Relaxed structures from a DFT study of Fe on Al's site at the Al core of the 90° Shockley partial in AlAs (F-43m)

They can include metastable forms and reference structures, such as a clean host or a free molecule. Learned potentials proposed many of the starting structures, and made any amorphous part.

The defect in the dipole's cell (Al287As288Fe, charge +3, net moment 4 μB), relaxed in r2SCAN:
576
Lattice="19.6482 -19.728 0.0167 22.0094 19.728 -0.0284 0 0 16.0645" pbc="T T T"
As 20.455 -16.856 0.015
Al 22.746 -16.017 0.02
As 15.686 -13.568 0.013
As 22.64 -13.56 0.013
Al 18.01 -12.741 0.013
Al 24.922 -12.693 0.008
As 10.99 -10.286 0.023
As 17.98 -10.276 0.007
As 24.901 -10.247 0.004
Al 20.301 -9.454 0.006
As 20.34 -6.991 0.001
As 27.229 -6.985 0.001
Al 22.658 -6.16 0
Al 29.54 -6.202 0.021
Al 8.64 -6.126 0.015
As 36.29 -3.793 -0.007
As 29.607 -3.738 0.015
As 8.584 -3.64 0.014
Al 3.835 -2.873 0.012
As 18.51 -0.433 0.001
Al 1.13 0.419 0.016
As 35.483 2.825 0.011
As 21.168 2.871 -0.008
Al 23.508 3.715 -0.009
Al 37.81 3.699 -0.011
As 30.647 6.107 0.039
As 16.716 6.166 0
As 23.626 6.172 -0.003
Al 19.028 6.986 -0.004
Al 25.961 6.987 0.004
Al 32.988 6.952 0.004
As 19.059 9.439 0.004
As 12.161 9.451 -0.011
As 26.005 9.455 0
Al 14.466 10.236 0.027
Al 21.364 10.275 -0.005
Al 28.335 10.277 0.013
As 21.332 12.736 -0.008
As 28.325 12.754 -0.005
Al 16.732 13.489 -0.003
Al 23.64 13.561 -0.011
As 23.534 16.023 -0.022
Al 18.9 16.829 -0.021
As 3.483 -0.422 0.074
Al 8.168 0.484 0.061
Al 13.818 0.591 0.092
Al 30.631 3.625 0.098
As 14.438 12.677 0.074
Al 31.927 -3.015 0.23
As 32.485 -0.609 0.745
Fe 11.337 0.678 1.608
As 34.789 -0.618 1.75
As 12.24 -3.613 1.904
As 28.841 -0.471 1.937
Al 24.349 0.429 1.929
As 10.949 3.014 1.947
As 16.994 -16.849 2.016
Al 19.305 -16.017 2.022
As 19.181 -13.562 2.019
As 26.075 -13.522 2.002
Al 14.481 -12.779 2.021
Al 21.487 -12.735 2.017
As 14.478 -10.295 2.016
As 21.454 -10.277 2.012
As 28.338 -10.251 1.999
Al 16.813 -9.463 2.017
Al 30.654 -9.501 2.009
Al 9.826 -9.433 2.033
Al 23.757 -9.444 2.012
As 30.646 -7.073 2.014
As 16.856 -6.989 2.016
As 23.789 -6.988 2.006
As 9.841 -6.935 2.023
Al 19.195 -6.172 2.01
Al 26.096 -6.175 2.005
Al 12.187 -6.11 1.971
As 5.06 -3.674 2.025
As 19.322 -3.706 2.009
As 26.192 -3.715 1.996
Al 35.159 -3.048 2.018
Al 14.652 -2.863 1.979
Al 21.663 -2.866 1.997
Al 28.5 -2.928 2.013
Al 7.388 -2.826 2.05
As 14.997 -0.406 2.006
As 21.988 -0.414 1.977
Al 4.686 0.433 2.038
Al 17.381 0.419 1.987
Al 39.348 0.429 1.974
As 4.255 2.871 2.006
As 17.709 2.862 1.997
As 24.674 2.876 1.987
Al 34.202 3.574 2.021
Al 20.037 3.701 1.996
Al 27.049 3.677 1.999
Al 6.505 3.765 1.968
Al 13.222 3.835 1.993
As 27.132 6.145 2.007
As 34.15 6.07 2.004
As 20.158 6.157 2.004
As 13.29 6.255 2.003
Al 29.48 6.947 2.049
Al 8.707 7.048 1.96
Al 15.606 7.002 2.011
Al 22.475 6.996 2.004
As 15.616 9.439 2.029
As 29.511 9.435 2.021
As 22.52 9.458 2.005
Al 17.915 10.258 2.013
Al 24.84 10.284 2.006
As 17.878 12.71 2.015
As 24.822 12.752 1.999
Al 20.17 13.548 2.001
Al 27.144 13.582 2.003
As 20.058 16.007 1.987
Al 22.346 16.847 1.984
As 22.031 19.304 1.993
Al 32.94 -6.298 2.124
As 7.122 -0.355 2.122
As 31.764 2.779 2.154
As 32.897 -3.865 2.268
Al 31.076 0.411 2.474
As 11.594 -0.4 3.777
As 38.138 -0.426 3.921
Al 27.689 0.416 3.893
Al 35.753 0.413 3.887
As 20.467 -16.856 4.027
Al 22.758 -16.018 4.03
As 15.683 -13.576 4.024
As 22.638 -13.567 4.025
Al 18.008 -12.747 4.024
Al 24.926 -12.731 4.02
As 10.991 -10.294 4.035
As 17.982 -10.284 4.02
As 24.888 -10.284 4.018
Al 20.302 -9.46 4.019
Al 27.184 -9.475 4.011
Al 13.318 -9.434 4.018
As 20.343 -6.998 4.013
As 27.185 -7.04 4.014
As 13.342 -6.94 4
Al 29.501 -6.328 4.022
Al 22.658 -6.163 4.011
Al 8.677 -6.075 4.037
Al 15.696 -6.144 4.017
As 29.491 -3.912 4.005
As 36.297 -3.77 4.047
As 15.788 -3.664 4.017
As 22.78 -3.703 4.004
As 8.694 -3.555 4.041
Al 3.822 -2.879 4.025
Al 18.173 -2.872 4.009
Al 25.099 -2.875 4
Al 11.129 -2.839 3.962
As 3.526 -0.419 4.023
As 18.472 -0.417 4.014
As 25.381 -0.42 3.969
Al 1.174 0.423 4.004
Al 20.853 0.422 3.992
Al 13.939 0.456 4.034
As 28.202 2.837 4.029
As 14.295 2.892 3.978
As 21.17 2.87 3.999
As 35.461 2.853 4.009
As 7.599 3.021 4.02
Al 16.612 3.705 4.006
Al 23.514 3.707 3.995
Al 37.806 3.691 3.988
Al 9.863 3.873 3.966
As 16.712 6.155 4.018
As 23.632 6.169 4.006
As 9.852 6.29 3.976
Al 32.989 6.941 4.019
Al 19.024 6.979 4.012
Al 25.967 6.99 4.011
Al 12.157 7.053 4.008
As 19.057 9.433 4.016
As 12.153 9.478 4.017
As 26.015 9.462 4.011
Al 14.473 10.223 4.045
Al 21.361 10.271 4.013
Al 28.347 10.294 4.022
As 21.329 12.731 4.008
As 28.354 12.783 4.01
Al 16.733 13.503 4.031
Al 23.636 13.557 4.005
As 23.526 16.019 3.994
Al 18.897 16.849 3.986
As 30.643 6.1 4.082
As 14.456 12.653 4.09
Al 7.974 0.632 4.209
Al 30.618 3.619 4.15
Al 31.703 -3.039 4.27
As 31.182 -0.622 4.804
Al 10.472 0.68 5.613
As 28.866 -0.616 5.775
As 34.818 -0.482 5.927
Al 39.327 0.418 5.937
As 16.975 -16.858 6.025
Al 19.292 -16.028 6.032
As 19.172 -13.57 6.034
As 26.07 -13.516 6.043
Al 14.517 -12.741 6.033
Al 21.48 -12.744 6.034
As 14.496 -10.27 6.021
As 21.446 -10.286 6.029
As 28.338 -10.246 6.024
Al 16.827 -9.453 6.025
Al 23.748 -9.454 6.023
Al 30.65 -9.48 6.045
Al 9.827 -9.44 6.045
As 16.867 -6.985 6.014
As 23.774 -7.001 6.022
As 9.841 -6.943 6.043
Al 19.203 -6.169 6.018
Al 26.081 -6.203 6.023
Al 12.187 -6.115 6.025
As 26.153 -3.754 6.018
As 5.027 -3.705 6.031
As 19.329 -3.706 6.007
As 12.242 -3.614 6.025
Al 28.464 -3.035 6.003
Al 7.346 -2.868 6.037
Al 21.669 -2.867 6.01
Al 35.137 -2.944 6.037
Al 14.648 -2.843 6.049
As 21.982 -0.415 5.997
Al 17.356 0.423 6.037
Al 24.318 0.44 5.989
As 4.24 2.878 6.031
As 17.719 2.864 6.013
As 24.656 2.885 6.01
As 10.955 3.022 5.965
Al 20.048 3.7 6.01
Al 27.017 3.698 6.013
Al 13.26 3.788 5.981
As 34.199 6.149 6.026
As 13.285 6.219 6.007
As 20.162 6.157 6.018
As 27.121 6.161 6.026
Al 8.705 7.05 5.999
Al 15.599 6.994 6.028
Al 22.481 6.99 6.015
As 29.506 9.447 6.037
As 22.519 9.451 6.019
Al 17.917 10.246 6.026
Al 24.838 10.272 6.02
As 17.888 12.694 6.027
As 24.811 12.738 6.013
Al 20.172 13.555 6.014
Al 27.13 13.557 6.015
As 20.058 16.017 5.997
Al 22.348 16.854 5.999
As 22.044 19.314 5.973
As 30.645 -7.048 6.052
Al 32.95 -6.289 6.109
As 6.903 -0.422 6.131
As 14.94 -0.375 6.109
Al 4.562 0.431 6.062
Al 34.281 3.686 6.052
Al 6.493 3.771 6.058
Al 29.468 6.967 6.065
As 15.613 9.433 6.052
As 32.916 -3.852 6.196
As 31.944 2.83 6.173
Al 32.6 0.453 6.487
As 10.323 -0.426 7.805
As 25.528 -0.412 7.942
Al 27.922 0.422 7.909
Al 35.98 0.393 7.887
As 20.45 -16.858 8.042
As 15.687 -13.57 8.044
As 22.637 -13.561 8.042
Al 18.011 -12.742 8.044
Al 24.916 -12.69 8.038
As 17.981 -10.277 8.038
As 24.899 -10.244 8.033
Al 13.326 -9.459 8.034
Al 20.302 -9.454 8.037
Al 27.202 -9.43 8.029
As 13.369 -6.98 8.011
As 20.34 -6.99 8.031
As 27.228 -6.982 8.034
Al 15.717 -6.172 8.026
Al 22.658 -6.158 8.03
As 36.292 -3.792 8.025
As 15.843 -3.704 8.014
As 22.784 -3.693 8.022
As 29.607 -3.737 8.048
Al 10.873 -2.868 7.962
Al 18.207 -2.882 8.02
Al 25.108 -2.859 8.018
As 18.538 -0.432 7.999
As 38.293 -0.434 7.979
Al 1.145 0.418 8.037
Al 20.872 0.424 7.999
As 35.485 2.825 8.042
As 7.634 2.897 8.043
As 21.177 2.873 8.018
As 28.23 2.859 8.001
As 14.354 3.038 8.024
Al 23.514 3.714 8.02
Al 37.812 3.697 8.02
Al 9.857 3.835 7.989
Al 16.681 3.761 8.026
As 16.74 6.197 8.036
As 23.627 6.171 8.028
As 9.852 6.257 8
Al 32.988 6.95 8.038
Al 12.16 7.022 8.019
Al 19.048 7.004 8.029
Al 25.961 6.983 8.035
As 12.158 9.45 8.024
As 26 9.448 8.033
As 19.067 9.453 8.037
Al 21.371 10.283 8.028
Al 28.328 10.264 8.046
As 21.333 12.743 8.024
As 28.308 12.736 8.03
Al 16.732 13.49 8.029
Al 23.642 13.563 8.023
As 23.532 16.025 8.011
Al 18.902 16.83 8.01
Al 22.739 -16.018 8.052
As 10.99 -10.288 8.057
Al 8.62 -6.157 8.053
Al 29.54 -6.201 8.053
As 8.541 -3.685 8.06
Al 3.832 -2.875 8.05
As 3.508 -0.419 8.091
Al 7.988 0.449 8.146
Al 30.63 3.624 8.13
As 30.647 6.105 8.071
Al 14.465 10.236 8.061
As 14.438 12.677 8.106
Al 14.083 0.643 8.183
Al 31.928 -3.014 8.263
As 32.486 -0.608 8.779
Al 11.55 0.675 9.583
As 34.79 -0.618 9.782
As 12.262 -3.626 9.91
As 16.996 -16.85 10.048
As 26.063 -13.511 10.032
As 14.48 -10.298 10.046
As 21.453 -10.277 10.044
As 28.334 -10.246 10.033
Al 16.815 -9.464 10.047
Al 30.651 -9.499 10.043
Al 23.756 -9.442 10.044
As 30.646 -7.072 10.047
As 16.858 -6.99 10.045
As 23.787 -6.986 10.038
Al 19.196 -6.17 10.041
Al 26.094 -6.171 10.037
Al 12.193 -6.119 9.993
As 19.325 -3.703 10.039
As 26.189 -3.711 10.029
Al 14.685 -2.865 10.004
Al 21.666 -2.863 10.028
Al 28.499 -2.927 10.045
As 28.837 -0.469 9.969
As 21.989 -0.41 10.007
Al 17.504 0.424 10.025
Al 24.349 0.431 9.961
Al 39.359 0.429 10.004
As 4.23 2.867 10.04
As 17.747 2.873 10.032
As 24.675 2.878 10.02
As 10.967 3.001 9.985
Al 20.064 3.711 10.031
Al 27.049 3.677 10.032
Al 6.472 3.778 10.02
Al 13.242 3.845 10.038
As 27.132 6.145 10.04
As 34.151 6.069 10.037
As 20.171 6.165 10.037
As 13.297 6.263 10.041
Al 15.613 7.01 10.047
Al 22.485 7.001 10.037
Al 8.697 7.053 10
As 22.523 9.461 10.038
Al 17.918 10.263 10.046
Al 24.842 10.284 10.04
As 17.88 12.714 10.048
As 24.819 12.75 10.034
Al 20.172 13.552 10.035
Al 27.139 13.578 10.04
As 20.059 16.011 10.021
Al 22.348 16.85 10.02
As 22.049 19.308 10.023
Al 19.306 -16.019 10.056
As 19.182 -13.563 10.051
Al 14.482 -12.781 10.053
Al 21.488 -12.736 10.052
Al 9.827 -9.433 10.069
As 9.843 -6.936 10.058
As 5.048 -3.681 10.064
Al 35.16 -3.048 10.05
Al 7.367 -2.818 10.097
As 15.188 -0.433 10.062
Al 4.663 0.428 10.099
Al 34.202 3.573 10.053
Al 29.481 6.946 10.083
As 15.619 9.446 10.063
As 29.512 9.433 10.055
Al 32.94 -6.298 10.156
As 7.049 -0.361 10.231
As 31.763 2.779 10.186
As 32.897 -3.864 10.3
Al 31.073 0.411 10.506
As 11.839 -0.439 11.743
Al 27.686 0.417 11.927
Al 35.756 0.414 11.918
Al 27.182 -9.471 12.044
Al 13.32 -9.437 12.048
As 20.341 -6.996 12.047
As 27.183 -7.037 12.046
As 13.347 -6.945 12.026
Al 22.657 -6.162 12.045
Al 15.701 -6.149 12.05
As 29.49 -3.91 12.037
As 15.803 -3.671 12.049
As 22.778 -3.701 12.038
Al 18.185 -2.87 12.043
Al 25.097 -2.873 12.034
Al 11.181 -2.827 11.965
As 25.376 -0.417 12.005
As 38.143 -0.425 11.951
Al 20.88 0.423 12.041
As 14.325 2.885 12.007
As 21.181 2.873 12.04
As 35.463 2.853 12.041
As 7.559 3.014 12.041
Al 16.628 3.71 12.035
Al 23.521 3.71 12.032
Al 37.808 3.692 12.021
Al 9.827 3.85 12.011
As 16.723 6.159 12.049
As 23.637 6.172 12.041
As 9.851 6.275 11.996
Al 19.031 6.983 12.044
Al 25.971 6.994 12.045
Al 12.151 7.053 12.041
As 19.06 9.436 12.049
As 12.152 9.479 12.049
As 26.02 9.467 12.045
Al 21.364 10.273 12.046
As 21.329 12.733 12.042
As 28.365 12.793 12.042
Al 23.636 13.558 12.04
As 23.524 16.019 12.03
Al 18.897 16.85 12.019
As 20.461 -16.857 12.065
Al 22.753 -16.022 12.073
As 15.684 -13.575 12.058
As 22.636 -13.568 12.061
Al 18.009 -12.747 12.057
Al 24.923 -12.727 12.056
As 10.992 -10.294 12.069
As 17.982 -10.283 12.053
As 24.885 -10.28 12.051
Al 20.302 -9.459 12.052
Al 29.5 -6.326 12.054
Al 8.687 -6.048 12.068
As 36.298 -3.769 12.08
As 8.719 -3.521 12.071
Al 3.819 -2.876 12.066
As 3.521 -0.416 12.091
As 18.514 -0.417 12.081
Al 1.174 0.422 12.051
Al 14.095 0.428 12.061
As 28.201 2.838 12.063
As 30.643 6.1 12.115
Al 32.99 6.941 12.052
Al 14.471 10.223 12.079
Al 28.352 10.302 12.055
As 14.456 12.654 12.123
Al 16.733 13.504 12.064
Al 30.618 3.619 12.183
Al 31.703 -3.038 12.301
Al 8.053 0.623 12.307
As 31.181 -0.622 12.835
Al 10.399 0.675 13.343
As 28.866 -0.616 13.808
As 19.327 -3.705 14.048
As 12.263 -3.624 14.04
Al 28.464 -3.035 14.035
Al 21.668 -2.867 14.048
As 34.818 -0.482 13.957
Al 24.32 0.441 14.032
Al 39.323 0.418 13.972
As 17.715 2.862 14.05
As 24.657 2.886 14.048
As 10.964 2.987 13.965
Al 20.045 3.699 14.047
Al 27.018 3.7 14.049
Al 13.238 3.784 13.989
As 13.289 6.216 14.03
Al 8.707 7.047 14.017
Al 22.48 6.991 14.05
As 24.816 12.741 14.046
Al 20.171 13.554 14.048
Al 27.137 13.567 14.045
As 20.056 16.016 14.031
Al 22.346 16.854 14.034
As 22.035 19.313 14.013
As 16.973 -16.858 14.061
Al 19.291 -16.028 14.069
As 19.172 -13.569 14.068
As 26.069 -13.51 14.078
Al 14.517 -12.739 14.067
Al 21.481 -12.743 14.068
As 14.495 -10.267 14.056
As 21.445 -10.285 14.063
As 28.338 -10.246 14.052
Al 16.827 -9.452 14.059
Al 23.749 -9.454 14.058
Al 30.649 -9.479 14.076
Al 9.828 -9.432 14.077
As 16.866 -6.983 14.051
As 23.773 -7.001 14.056
As 30.645 -7.047 14.083
As 9.846 -6.933 14.071
Al 32.949 -6.288 14.142
Al 19.201 -6.168 14.054
Al 26.081 -6.203 14.056
Al 12.195 -6.117 14.051
As 26.152 -3.754 14.051
As 5.043 -3.698 14.062
Al 35.136 -2.944 14.069
Al 7.356 -2.824 14.07
Al 14.659 -2.848 14.076
As 21.985 -0.415 14.052
Al 4.576 0.425 14.138
Al 17.363 0.423 14.094
As 4.241 2.874 14.072
Al 34.281 3.686 14.084
Al 6.492 3.777 14.07
As 34.2 6.15 14.059
As 20.161 6.156 14.053
As 27.123 6.163 14.06
Al 15.598 6.992 14.056
Al 29.469 6.971 14.099
As 15.614 9.431 14.084
As 22.52 9.452 14.052
As 29.508 9.452 14.069
Al 17.917 10.245 14.058
Al 24.84 10.275 14.052
As 17.887 12.693 14.06
As 32.915 -3.851 14.228
As 6.898 -0.402 14.22
As 14.957 -0.386 14.181
As 31.945 2.83 14.205
Al 32.6 0.453 14.518
As 10.673 -0.349 15.657
Al 27.926 0.421 15.942
Al 35.977 0.394 15.919
Al 10.928 -2.823 15.98
As 25.533 -0.414 15.979
As 38.287 -0.436 16.012
Al 20.853 0.423 16.049
As 28.232 2.859 16.034
As 14.284 2.979 16.042
Al 9.881 3.839 15.978
As 9.86 6.262 16.018
Al 12.165 7.024 16.041
Al 13.324 -9.452 16.069
Al 27.204 -9.435 16.06
As 13.365 -6.971 16.05
Al 15.714 -6.168 16.064
As 15.832 -3.701 16.06
As 22.785 -3.696 16.058
Al 18.196 -2.885 16.06
Al 25.108 -2.86 16.053
As 7.661 2.906 16.051
Al 16.625 3.72 16.053
